Simulation summary

Task: estimate the LDA on r2SCAN geometries result for glide on (111) with slip vector 1/6[11-2] in cubic C (Fd-3m) (in the glide set, with 10×10²⁰ free holes per cm³) (remark: not checked against measurements).
Answer: unstable stacking fault energy γ_usf with relaxation only normal to the slip plane 5252 mJ/m² and γ-surface energy at the full slip vector, atoms relaxed only perpendicular to the slip plane 261 mJ/m²

Q: What does ωB97X-D3(BJ) give for gaseous Ge(OMe)2 (name: dimethoxogermanium)?
A: The q_Hirshfeld(Ge) is 0.40 e and the charge on each OCH3 ligand (Hirshfeld) is -0.20 e.

Task: estimate the PBEsol on rescaled r2SCAN geometries result for a free-standing 1.81 nm thick (110) film of MoSi2 (I4/mmm) (8 atomic layers, with 5.6 F atoms/nm² adsorbed in an ordered layer on the top face).
Answer: Fermi-level DOS normalized per conductor atom 0.316 states/(eV atom)

Q: What does HSE06 give for V_O near the SiO2/4H-SiC interface, polar (0001) and (000-1) faces (0.9 Å into the amorphous SiO2 from interface 1, the Si face, (0001), of 4H-SiC against SiO2, total charge +1, reaction: Si-H-Si → Si-Si + H on a nearby anion) (remark: one path at one site in one model; the products have a lower arrangement; not checked against measurements)?
A: The reverse barrier is 1.55 eV and the ΔE = E_final − E_initial is 0.87 eV.

Task: estimate the LAK on r2SCAN geometries result for 3C-SiC:In (F-43m, [In] = 3.0×10²¹ cm⁻³, 6.25% of Si sites) (periodic array of neutral dopants, at the undoped r2SCAN lattice, no spin-orbit coupling) (remark: not checked against measurements; its carriers are neither clearly free nor bound).
Answer: doping-induced conduction band edge shift (aligned at the host cores) 0.181 eV, retained spectral weight at the conduction band minimum (CBM) 93 % and percentage contribution of indium to the conduction band minimum (CBM) 6.4 %

Q: What does r2SCAN + a Boltzmann size-effect model give for orthorhombic NbPd2 (Immm) ((101) top surface, current in that plane and perpendicular to [010], single crystal with fully diffuse surfaces) (remark: not checked against measurements; its bulk resistivity comes from a calculation that missed its lab check)?
A: The resistivity of a 5 nm wide square wire at 295 K is 53.8 micro-ohm cm, the resistivity of a 10 nm wide square wire at 295 K is 36.3 micro-ohm cm and the resistivity of a 20 nm wide square wire at 295 K is 27.5 micro-ohm cm.

Task: estimate the LC-ωPBE result for an In dangling bond (backed by two As and one O) near the interface of HfO2 on In-terminated InAs(001) (0.3 Å into the InAs from interface 1, the upper cation-terminated (001) face of InAs against HfO2, total charge 0, reaction: In• + H2 → In-H + H) (remark: one path at one site in one model; the released atom ends up bonded, not free; not checked against measurements).
Answer: E_a (forward) 1.42 eV, reverse barrier 0.56 eV and ΔE = E_final − E_initial 0.86 eV

Q: What does RPBE//rev-vdW-DF2 give for the reaction CH3NH* → CH3* + NH* on Mo(110) (remark: not checked against measurements)?
A: The ΔE_r (each adsorbed species calculated separately) is -1.13 eV.